We ran r²SCAN+rVV10//rev-vdW-DF2 on CH3CH(CH3)OH* → CH3CH(CH2)OH* + H* on acac-precovered Mo(110) (2.3 acac/nm²) (1.75 nm² cell, acac: acetylacetonate) (remark: the same calculation in rev-vdW-DF2 missed its lab check on clean surfaces' barriers; the layer has a lower arrangement that the search missed) and found that its activation barrier from the adsorbed reactant is 0.79 eV.
We ran r²SCAN+rVV10//rev-vdW-DF2 on the ethyl-to-ethylidene step CpRu(CO)2Et* → CpRu(CO)2(CHCH3)* + H* on Ru(0001) with a precoverage of 5.0 C2H5 per square nanometre (1.59 nm² surface supercell) (remark: the same calculation in rev-vdW-DF2 missed its lab check on clean surfaces' barriers; the layer rearranges into a higher form than its reference, and a lower one may exist; the search may have missed a lower arrangement of the layer) and found that its activation barrier from the adsorbed reactant is 0.56 eV.
When the reaction chd* → cyclo[CH2CHCHCHCHCH]* + H* on Ir(111) precovered with 2.9 CH2CHCH2 per nm² (1.03 nm² cell, chd: 1,3-cyclohexadiene) is calculated with optB88-vdW//rev-vdW-DF2 (remark: the same calculation in rev-vdW-DF2 missed its lab check on clean surfaces' barriers; the layer rearranges into a higher form than its reference, and a lower one may exist), the activation barrier from the adsorbed reactant is 0.75 eV and the energy of the transition state less that on the clean surface, both relative to the gas is 0.93 eV.
When BH3(a) → BH2(a) + H(a) on Rh(111) precovered with 1.3 hexafluoroacetylacetonato ligands/nm² (1.57 nm² cell, hfac: hexafluoroacetylacetonate) is calculated with rev-vdW-DF2 (remark: this method missed its lab check on clean surfaces' barriers), the activation barrier from the adsorbed reactant is 0.13 eV and the reverse activation barrier from the separately adsorbed products is 0.19 eV.
We ran rev-vdW-DF2 on SiCl4* → SiCl3* + Cl* on the Si-terminated CoSi2(111) surface with 0.7 iPr-DAD/nm² preadsorbed (1.49 nm² cell, iPr-dad: 1,4-diisopropyl-1,4-diazabutadiene) (remark: this method missed its lab check on clean surfaces' barriers) and found that its activation barrier from the adsorbed reactant is 0.93 eV and its energy of the transition state relative to the gas-phase reactant is 0.41 eV.
When the reaction CCCC(C)O* → CCCCC* + O* on Al/Cu-terminated θ-CuAl2(101) is calculated with RPBE//rev-vdW-DF2 (remark: the surface itself rearranges), the activation barrier from the adsorbed reactant is 0.96 eV.